Simulation summary

orthorhombic InMgAsSe [Pmm2, #25] by DFT-HSE06 => theoretical direct band gap 1.19 eV, calculated density 4.41 g cm⁻³
orthorhombic IrAsS₃ [Pnma, #62] by HSE06+D3 => theoretical direct band gap 1.32 eV, theoretical fundamental gap including spin–orbit effects 1.25 eV, calculated density 6.90 g cm⁻³, ΔE vs. competing phases 112 meV per atom
orthorhombic YSiHBrF₃ [Cmcm, #63] by DFT-HSE06 => theoretical direct band gap 3.51 eV, theoretical fundamental gap including spin–orbit effects 3.51 eV
rhombohedral Ge₃Te₂O₁₂ [R3̄, #148] by DFT-r2SCAN => theoretical direct band gap 2.96 eV
rhombohedral Ge₂O₃ [R3̄c, #167] by DFT-HSE06 => theoretical direct band gap 3.50 eV, theoretical fundamental gap including spin–orbit effects 3.50 eV, calculated density 3.72 g cm⁻³, ΔE vs. competing phases 74 meV per atom
trigonal InS [P3̄m1, #164] by HSE06+D3 => theoretical direct band gap 1.48 eV, calculated density 4.83 g cm⁻³ [observed: InS (Pnnm): density 5.18 g/cm³; InS (β, orthorhombic): smallest direct gap 2.58 eV]
monoclinic GeSiSe₃ [C2/m, #12] by DFT-HSE06 => theoretical direct band gap 1.57 eV
trigonal ordered CdTa₀.₅Nb₀.₅O₃ [P3, #143] by DFT-HSE06 => theoretical direct band gap 3.20 eV, calculated density 5.49 g cm⁻³
orthorhombic WBaNF₅ [Pna2₁, #33] by DFT-HSE06 => theoretical direct band gap 5.25 eV, calculated density 5.96 g cm⁻³
Ga2HfO5 [C2/m] by DFT-HSE06 => theoretical direct band gap 5.06 eV, calculated density 6.39 g cm⁻³, ΔE vs. competing phases 62 meV per atom
MgCd2S3 [Cmc21] by DFT-HSE06 => theoretical direct band gap 2.94 eV
hexagonal Pt₃Rb₄S₅ [P6₃/mcm, #193] by DFT-r2SCAN => theoretical direct band gap 1.78 eV
rhombohedral Ga₂SrSi₂As₂ [R3̄m, #166] by DFT-HSE06 => theoretical direct band gap 0.89 eV
Ca2TaNbO4F2 [Pm] by DFT-HSE06 => theoretical direct band gap 2.16 eV
rhombohedral SnZrTe₃ [R3̄, #148] by DFT-HSE06 => theoretical direct band gap 0.83 eV, calculated density 5.79 g cm⁻³, ΔE vs. competing phases 115 meV per atom
hexagonal WBeN₂ [P6₃mc, #186] by DFT-HSE06 => theoretical direct band gap 2.02 eV
tetragonal BeAg₂SiTe₄ [I4̄, #82] by DFT-HSE06 => theoretical direct band gap 1.90 eV, calculated density 5.65 g cm⁻³, ΔE vs. competing phases -9 meV per atom
monoclinic Bi₂Pb₅Te₈ [C2/m, #12] by DFT-HSE06 => theoretical direct band gap 0.15 eV
orthorhombic NaIO₃ [Pnma, #62] by DFT-r2SCAN => theoretical direct band gap 4.43 eV
Be2AlPSe2 [P63mc] by DFT-HSE06 => theoretical direct band gap 3.03 eV, theoretical fundamental gap including spin–orbit effects 2.98 eV, calculated density 3.54 g cm⁻³, ΔE vs. competing phases 61 meV per atom
Hg3O(NO3)N [P3m1] by DFT-HSE06 => theoretical direct band gap 2.97 eV
cubic AlLaBaGeO₆ [F4̄3m, #216] by DFT-HSE06 => theoretical direct band gap 4.80 eV, theoretical fundamental gap including spin–orbit effects 4.79 eV, calculated density 6.90 g cm⁻³, ΔE vs. competing phases 128 meV per atom
hexagonal ScAsSe₃ [P6₃/m, #176] by DFT-HSE06 => theoretical direct band gap 1.83 eV
Cs3NiO3 [P21/c] by r2SCAN+U => theoretical direct band gap 1.52 eV, theoretical fundamental gap including spin–orbit effects 1.46 eV